Computed values

formula; space group; theory; mean electron mass [m_e]
F3IKSb; P-1, triclinic; DFT (r2SCAN); 1.20